Calculated properties

Compound, Space group, Method, Result
Pr2Al3Ge4, Cmce, DFT-r2SCAN, colour CIELAB (L*) 83; colour CIELAB (a*) 0.00; colour CIELAB (b*) 1; colour CIELAB (C*) 1
VPdCu, P4/nmm, DFT-r2SCAN, nearest neighbours (Cu–Cu) 2.45 Å; nearest neighbours (V–V) 2.57 Å; nearest neighbours (V–Pd) 2.61 Å
MgAl2SnO6, R3, DFT-r2SCAN, electron mass (in the ab plane) 0.40 m_e; electron mass (along c) 0.44 m_e
Zr2IrPt5, Pbam, DFT-r2SCAN, field gradient Vzz (Zr) -0.47 ×10²¹ V/m²; field gradient's asymmetry (Zr) 0.50; quadrupole coupling size (Zr) 1.98 MHz; highest NQR line (Zr) 0.569 MHz
C20H32O2Si4, P-1, r²SCAN + SOC, r2SCAN gap with the coupling 4.17 eV
ZrVO4, I4_1md, r²SCAN+U, mean Bader charge (Zr) 2.69 e; mean Bader charge (V) 2.25 e; mean Bader charge (O) -1.24 e
Zr5Rh4Pd, P4/mmm, DFT-r2SCAN, mean Bader basin volume (Zr) 13.8 Å³; mean Bader basin volume (Rh) 21.8 Å³; mean Bader basin volume (Pd) 22.4 Å³
Li3RhNp2Se6, C2/m, r²SCAN shifted to the HSE06 gap, calculated onset above band gap 0.29 eV; onset of direct absorption at 10 per μm 1.45 eV; direct absorption at 589 nm 21 per μm; efficiency of an ideal solar cell 0.5 μm thick by direct absorption 23.7 %
HfZr2NiCu2Al3, Amm2, DFT-r2SCAN, interband ε2 (0.5 eV) 46; interband ε2 (0.75 eV) 51; interband ε2 (1 eV) 40; interband ε2 (1.25 eV) 36; interband ε2 (1.5 eV) 26; interband ε2 (2 eV) 21
SrSnO2, Pmmn, r²SCAN+rVV10, mean electron effective mass 0.72 m_e
CeOs2Si2, I4/mmm, DFT-r2SCAN, net magnetic moment 0.2 μB/atom
GdNi2Ga3, P6/mmm, DFT-r2SCAN, net magnetic moment 0.0 μB/atom